Simulation summary

* cubic Y₂O₃ (No. 206), Oᵢ, net spin 0 μB at charge 0 and 1 μB at charge -1, in a metastable form at charge 0: HISS (remark: a lower electronic state was found; one charge is never the lowest (negative U); from an extrapolated curve; such values missed their lab check) reorganisation energy λ for q = -1, starting at the q = 0 equilibrium geometry 5.08 eV
* β-Si₃N₄, Hᵢ–Hᵢ center, net spin 0 μB at charge +2 and 1 μB at charge +1: r2SCAN meta-GGA (remark: one charge is never the lowest (negative U); the pair isn't bound at some charges; such values missed their lab check) reorganisation energy λ for q = +2, starting at the q = +1 equilibrium geometry 3.98 eV
* α-quartz GeO₂ (No. 152), V_O, net spin 0 μB at charge +2 and 1 μB at charge +1: r2SCAN meta-GGA (remark: one charge is never the lowest (negative U); such values missed their lab check) reorganisation energy λ for q = +2, starting at the q = +1 equilibrium geometry 2.06 eV
* monoclinic HfO2 (P21/c), Ca on Hf's site next to a vacancy of O, on the O site with 3 Hf neighbours at a mean 2.08 Å, net spin 1 μB at charge +1 and 0 μB at charge 0: r2SCAN meta-GGA (remark: one charge is never the lowest (negative U); one charge would lose its carrier to a band; from an extrapolated curve; such values missed their lab check) reorganisation energy λ for q = +1, starting at the q = 0 equilibrium geometry 0.69 eV, S (q = +1, from the q = 0 geometry) 26
* monoclinic ZrO₂, As_Zr, net spin 1 μB at charge 0 and 0 μB at charge -1: HISS (remark: one charge is never the lowest (negative U); such values missed their lab check) reorganisation energy λ for q = 0, starting at the q = -1 equilibrium geometry 1.11 eV, S (q = 0, from the q = -1 geometry) 26, effective phonon energy at charge 0, 0/-1 configuration coordinate 36 meV, reorganisation energy λ for q = -1, starting at the q = 0 equilibrium geometry 1.56 eV, S (q = -1, from the q = 0 geometry) 38, effective phonon energy at charge -1, 0/-1 configuration coordinate 37 meV
* α-quartz SiO₂ (No. 154), V_O–Ge_Si center, net spin 1 μB at charge +1 and 0 μB at charge 0, in a metastable form at charge +1: r2SCAN meta-GGA (remark: one charge is never the lowest (negative U); from an extrapolated curve; such values missed their lab check) reorganisation energy λ for q = +1, starting at the q = 0 equilibrium geometry 1.33 eV, S (q = +1, from the q = 0 geometry) 47
* InGaZnO₄ (No. 10), V_Ga–Zn_Ga center, with its cations ordered, net spin 4 μB at charge +2 and 3 μB at charge +1: r2SCAN meta-GGA (remark: the same atoms are lower as another defect; one charge would lose its carrier to a band; depends on the cell's size; from an extrapolated curve; such values missed their lab check) reorganisation energy λ for q = +2, starting at the q = +1 equilibrium geometry 0.32 eV, S (q = +2, from the q = +1 geometry) 9.4
* zinc-blende GaAs, Ga_As, net spin 3 μB at charge +1 and 2 μB at charge 0: HISS (remark: the spin is unsure; such values missed their lab check) reorganisation energy λ for q = +1, starting at the q = 0 equilibrium geometry 0.26 eV, S (q = +1, from the q = 0 geometry) 15, effective phonon energy at charge +1, +1/0 configuration coordinate 17 meV, reorganisation energy λ for q = 0, starting at the q = +1 equilibrium geometry 0.32 eV, S (q = 0, from the q = +1 geometry) 15, effective phonon energy at charge 0, +1/0 configuration coordinate 21 meV
* cubic diamond (C), W_C, net spin 1 μB at charge -1 and 0 μB at charge -2, in a metastable form at charge -1: DD-r²SCAN (remark: such values missed their lab check) reorganisation energy λ for q = -1, starting at the q = -2 equilibrium geometry 0.34 eV, S (q = -1, from the q = -2 geometry) 10, effective phonon energy at charge -1, -1/-2 configuration coordinate 33 meV, reorganisation energy λ for q = -2, starting at the q = -1 equilibrium geometry 0.40 eV, S (q = -2, from the q = -1 geometry) 12, effective phonon energy at charge -2, -1/-2 configuration coordinate 35 meV
* B1 MgO, Ti_Mg, net spin 1 μB at charge +1 and 2 μB at charge 0: r2SCAN meta-GGA (remark: such values missed their lab check) reorganisation energy λ for q = +1, starting at the q = 0 equilibrium geometry 1.25 eV, S (q = +1, from the q = 0 geometry) 16, effective phonon energy at charge +1, +1/0 configuration coordinate 76 meV, reorganisation energy λ for q = 0, starting at the q = +1 equilibrium geometry 1.25 eV, S (q = 0, from the q = +1 geometry) 16, effective phonon energy at charge 0, +1/0 configuration coordinate 75 meV
* monoclinic Ga₂O₃, V_O–Be_Ga center, on the Ga site with 4 O neighbours at a mean 1.84 Å and the O site with 3 Ga neighbours at a mean 1.91 Å, net spin 1 μB at charge 0 and 0 μB at charge -1, in a metastable form at charge -1: HISS (remark: one charge is never the lowest (negative U); from an extrapolated curve; such values missed their lab check) reorganisation energy λ for q = -1, starting at the q = 0 equilibrium geometry 1.57 eV, S (q = -1, from the q = 0 geometry) 57
* zincite (ZnO), Hᵢ–V_Zn center, net spin 1 μB at charge 0 and 0 μB at charge -1: DD-r²SCAN (remark: such values missed their lab check) reorganisation energy λ for q = 0, starting at the q = -1 equilibrium geometry 0.73 eV, S (q = 0, from the q = -1 geometry) 24, effective phonon energy at charge 0, 0/-1 configuration coordinate 25 meV, reorganisation energy λ for q = -1, starting at the q = 0 equilibrium geometry 0.99 eV, S (q = -1, from the q = 0 geometry) 29, effective phonon energy at charge -1, 0/-1 configuration coordinate 30 meV
* bixbyite In2O3 (Ia-3), Ga on In's site next to a vacancy of In, on the In site with 6 O neighbours at a mean 2.19 Å and the In site with 6 O neighbours at a mean 2.19 Å, net spin 2 μB at charge +1 and 1 μB at charge 0: HSE06 hybrid DFT (remark: the same atoms are lower as another defect; such values missed their lab check) reorganisation energy λ for q = +1, starting at the q = 0 equilibrium geometry 0.81 eV, S (q = +1, from the q = 0 geometry) 25, effective phonon energy at charge +1, +1/0 configuration coordinate 27 meV, reorganisation energy λ for q = 0, starting at the q = +1 equilibrium geometry 1.11 eV, S (q = 0, from the q = +1 geometry) 32, effective phonon energy at charge 0, +1/0 configuration coordinate 31 meV
* wurtzite AlN (P63mc), Ag on Al's site, net spin 2 μB at charge 0 and 1 μB at charge -1: r2SCAN meta-GGA (remark: such values missed their lab check) reorganisation energy λ for q = 0, starting at the q = -1 equilibrium geometry 0.46 eV, S (q = 0, from the q = -1 geometry) 7.7, effective phonon energy at charge 0, 0/-1 configuration coordinate 44 meV, reorganisation energy λ for q = -1, starting at the q = 0 equilibrium geometry 0.49 eV, S (q = -1, from the q = 0 geometry) 8.0, effective phonon energy at charge -1, 0/-1 configuration coordinate 47 meV
* diamond cubic Si (Fd-3m), Ge on Si's site next to interstitial Cl, net spin 0 μB at charge +1 and 1 μB at charge 0: r2SCAN meta-GGA (remark: the pair isn't bound at some charges; depends on the cell's size; such values missed their lab check) reorganisation energy λ for q = +1, starting at the q = 0 equilibrium geometry 0.02 eV, S (q = +1, from the q = 0 geometry) 0.81, effective phonon energy at charge +1, +1/0 configuration coordinate 28 meV, reorganisation energy λ for q = 0, starting at the q = +1 equilibrium geometry 0.02 eV, S (q = 0, from the q = +1 geometry) 0.72, effective phonon energy at charge 0, +1/0 configuration coordinate 23 meV
* HfZrO₄ (No. 7), V_O–La_Zr center, on the O site with 1 Hf + 2 Zr neighbours at a mean 2.11 Å, net spin 1 μB at charge 0 and 0 μB at charge -1: HSE06 hybrid DFT (remark: such values missed their lab check) reorganisation energy λ for q = 0, starting at the q = -1 equilibrium geometry 0.85 eV, S (q = 0, from the q = -1 geometry) 21, effective phonon energy at charge 0, 0/-1 configuration coordinate 32 meV, reorganisation energy λ for q = -1, starting at the q = 0 equilibrium geometry 0.80 eV, S (q = -1, from the q = 0 geometry) 20, effective phonon energy at charge -1, 0/-1 configuration coordinate 31 meV
* rutile SnO₂, Ti_Sn, net spin 1 μB at charge +1 and 0 μB at charge 0: HISS (remark: from an extrapolated curve; such values missed their lab check) reorganisation energy λ for q = +1, starting at the q = 0 equilibrium geometry 1.43 eV, S (q = +1, from the q = 0 geometry) 41
* zircon-type HfSiO₄, Ti_Hf, net spin 1 μB at charge +1 and 0 μB at charge 0: HISS (remark: from an extrapolated curve; such values missed their lab check) reorganisation energy λ for q = +1, starting at the q = 0 equilibrium geometry 1.63 eV, S (q = +1, from the q = 0 geometry) 43
* AlSb, bismuth substitutional on aluminum: HSE06 hybrid DFT (remark: unreliable, as a larger cell changes the relaxation energy greatly) relaxation energy E_rel (electron capture, initial charge +1) 0.13 eV, mean phonon energy E_ph for capture of an electron by the +1 charge state 28 meV
* h-BN, C_B, net spin 1 μB at charge 0 and 0 μB at charge -1: HISS (remark: such values missed their lab check) reorganisation energy λ for q = 0, starting at the q = -1 equilibrium geometry 1.01 eV, S (q = 0, from the q = -1 geometry) 26, effective phonon energy at charge 0, 0/-1 configuration coordinate 36 meV, reorganisation energy λ for q = -1, starting at the q = 0 equilibrium geometry 0.65 eV, S (q = -1, from the q = 0 geometry) 10, effective phonon energy at charge -1, 0/-1 configuration coordinate 56 meV
* zinc-blende CdTe, Teᵢ, net spin 0 μB at charge +2 and 1 μB at charge +1: r2SCAN meta-GGA (remark: the same atoms are lower as another defect; one charge would lose its carrier to a band; from an extrapolated curve; such values missed their lab check) reorganisation energy λ for q = +2, starting at the q = +1 equilibrium geometry 0.79 eV
* zinc-blende ZnS, Ni_Zn, net spin 2 μB at charge 0 and 1 μB at charge -1: r2SCAN meta-GGA (remark: such values missed their lab check) reorganisation energy λ for q = 0, starting at the q = -1 equilibrium geometry 0.25 eV, S (q = 0, from the q = -1 geometry) 11, effective phonon energy at charge 0, 0/-1 configuration coordinate 19 meV, reorganisation energy λ for q = -1, starting at the q = 0 equilibrium geometry 0.24 eV, S (q = -1, from the q = 0 geometry) 10, effective phonon energy at charge -1, 0/-1 configuration coordinate 19 meV
* rhombohedral LaAlO₃ (No. 167), Fe_Al, net spin 3 μB at charge +2 and 2 μB at charge +1: DD-r²SCAN (remark: the spin is unsure; a lower electronic state was found; such values missed their lab check) reorganisation energy λ for q = +2, starting at the q = +1 equilibrium geometry 0.73 eV, S (q = +2, from the q = +1 geometry) 14, effective phonon energy at charge +2, +2/+1 configuration coordinate 40 meV, reorganisation energy λ for q = +1, starting at the q = +2 equilibrium geometry 0.77 eV, S (q = +1, from the q = +2 geometry) 15, effective phonon energy at charge +1, +2/+1 configuration coordinate 42 meV
* hexagonal La₂O₃ (No. 164), C_O, net spin 2 μB at charge 0 and 1 μB at charge -1: r2SCAN meta-GGA (remark: such values missed their lab check) reorganisation energy λ for q = 0, starting at the q = -1 equilibrium geometry 0.69 eV, S (q = 0, from the q = -1 geometry) 21, effective phonon energy at charge 0, 0/-1 configuration coordinate 24 meV, reorganisation energy λ for q = -1, starting at the q = 0 equilibrium geometry 0.70 eV, S (q = -1, from the q = 0 geometry) 21, effective phonon energy at charge -1, 0/-1 configuration coordinate 25 meV